Simulation summary

| crystal | space group | method | result |
|---|---|---|---|
| monoclinic V4Ti2Si3C3 | C2/c, No. 15 | r2SCAN meta-GGA | electrons per atom (filled shells, C 2p) 3.3; band centre from the Fermi level (filled shells, C 2p) -4.39 eV |
| monoclinic Cs2OHF | P21/m, No. 11 | r2SCAN meta-GGA | electrons per atom (filled shells, F 2p) 5.8; band centre from the valence band top (filled shells, F 2p) -1.64 eV |
| hexagonal CaB2O4 | P63, No. 173 | r2SCAN meta-GGA | electrons per atom (filled shells, B 2p) 1.1; band centre from the valence band top (filled shells, B 2p) -5.61 eV; electrons per atom (filled shells, O 2p) 5.0; band centre from the valence band top (filled shells, O 2p) -2.87 eV |
| rhombohedral Ag2CsSbCl6 | R3, No. 146 | r2SCAN+rVV10 | electrons per atom (filled shells, Sb 5p) 1.9; electrons per atom (filled shells, Cl 3p) 5.5; band centre from the valence band top (filled shells, Cl 3p) -2.90 eV |
| rhombohedral CoLa2Ba2Te2O12 | R-3, No. 148 | r2SCAN+U | electrons per atom (filled shells, Ba 5p) 5.9; band centre from the valence band top (filled shells, Ba 5p) -10.88 eV; electrons per atom (filled shells, La 5d) 1.1; band centre from the valence band top (filled shells, La 5d) -2.84 eV; electrons per atom (filled shells, La 4f) 0.2; band centre from the valence band top (filled shells, La 4f) -1.91 eV |
| monoclinic TmSr2SbO6 | P21/c, No. 14 | r2SCAN meta-GGA | electrons per atom (filled shells, Tm 5d) 1.3; band centre from the valence band top (filled shells, Tm 5d) -2.24 eV; electrons per atom (filled shells, Sb 5s) 0.7; band centre from the valence band top (filled shells, Sb 5s) -7.11 eV; electrons per atom (filled shells, Sb 5p) 1.1; band centre from the valence band top (filled shells, Sb 5p) -3.92 eV |
| monoclinic Ba2CoO6H6 | P21/c, No. 14 | r2SCAN+U | electrons per atom (filled shells, Ba 5p) 5.9; band centre from the valence band top (filled shells, Ba 5p) -10.99 eV; electrons per atom (filled shells, Co 3d) 7.2; band centre from the valence band top (filled shells, Co 3d) -2.18 eV; electrons per atom (filled shells, O 2p) 5.2; band centre from the valence band top (filled shells, O 2p) -3.02 eV |
| monoclinic Ga2Pt8Sb | C2/m, No. 12 | r2SCAN meta-GGA | electrons per atom (filled shells, Pt 5d) 9.0; band centre from the Fermi level (filled shells, Pt 5d) -3.28 eV; electrons per atom (filled shells, Ga 4s) 1.1; band centre from the Fermi level (filled shells, Ga 4s) -7.90 eV; electrons per atom (filled shells, Ga 4p) 2.2; band centre from the Fermi level (filled shells, Ga 4p) -4.71 eV |
| double perovskite IrCeSr2O6 | - | r2SCAN meta-GGA | electrons per atom (filled shells, Ce 5d) 1.6; band centre from the Fermi level (filled shells, Ce 5d) -4.45 eV; electrons per atom (filled shells, Ce 4f) 1.0; band centre from the Fermi level (filled shells, Ce 4f) -2.58 eV; electrons per atom (filled shells, Ir 5d) 6.6; band centre from the Fermi level (filled shells, Ir 5d) -3.71 eV |
| triclinic PdIr4B4 | P-1, No. 2 | r2SCAN meta-GGA | electrons per atom (filled shells, Ir 5d) 7.8; band centre from the Fermi level (filled shells, Ir 5d) -4.05 eV; electrons per atom (filled shells, Pd 4d) 9.2; band centre from the Fermi level (filled shells, Pd 4d) -2.60 eV; electrons per atom (filled shells, B 2p) 2.4; band centre from the Fermi level (filled shells, B 2p) -5.31 eV |
| monoclinic Pt2CoY6 | P21/c, No. 14 | r2SCAN meta-GGA | electrons per atom (filled shells, Y 4d) 2.0; band centre from the Fermi level (filled shells, Y 4d) -1.91 eV; electrons per atom (filled shells, Co 3d) 8.0; band centre from the Fermi level (filled shells, Co 3d) -1.79 eV; electrons per atom (filled shells, Pt 5d) 9.0; band centre from the Fermi level (filled shells, Pt 5d) -3.74 eV |
| KV2TeO8 | C2/m | r2SCAN meta-GGA | electrons per atom (filled shells, Te 5p) 1.3; band centre from the Fermi level (filled shells, Te 5p) -7.88 eV; electrons per atom (filled shells, O 2p) 4.8; band centre from the Fermi level (filled shells, O 2p) -4.46 eV |
| monoclinic Bi2Ba2S5 | C2/m, No. 12 | r2SCAN+rVV10 | electrons per atom (filled shells, Ba 5p) 6.0; band centre from the valence band top (filled shells, Ba 5p) -12.58 eV; electrons per atom (filled shells, Bi 6s) 2.0; band centre from the valence band top (filled shells, Bi 6s) -10.03 eV; electrons per atom (filled shells, Bi 6p) 2.2; electrons per atom (filled shells, S 3p) 5.0 |
| monoclinic ZnSc6P2S3 | C2/m, No. 12 | r2SCAN meta-GGA | electrons per atom (filled shells, S 3p) 4.8; band centre from the Fermi level (filled shells, S 3p) -5.13 eV |
| tetragonal MnMoSc2 | P4mm, No. 99 | r2SCAN meta-GGA | electrons per atom (filled shells, Sc 3d) 1.8; band centre from the Fermi level (filled shells, Sc 3d) -1.15 eV; electrons per atom (filled shells, Mo 4d) 5.5; band centre from the Fermi level (filled shells, Mo 4d) -2.09 eV; electrons per atom (filled shells, Mn 3d) 5.7; band centre from the Fermi level (filled shells, Mn 3d) -2.43 eV |
| ThCr2Si2-type SrCo2P2 | I4/mmm | r2SCAN meta-GGA | electrons per atom (filled shells, Co 3d) 8.0; band centre from the Fermi level (filled shells, Co 3d) -2.34 eV; electrons per atom (filled shells, P 3p) 4.0; band centre from the Fermi level (filled shells, P 3p) -4.39 eV |